DFT results

Task: estimate the SevenNet-l3i5 (machine-learned potential) result for TaNbCr2Al2C2 (space group No. 156).
Answer: lowest ω_opt(Γ) (< 0 if imaginary) 56.86 1/cm

Task: estimate the PBE result for Hf3Al3C5 (space group P63/mmc).
Answer: unit cell dimension a 3.328 Å, unit-cell parameter c 27.49 Å, density 8.521 g/cc, mean NN distance 2.134 Å, shortest bond length from Hf to its first coordination sphere 2.281 Å and distance from hafnium to the furthest atom in its first coordination sphere 2.466 Å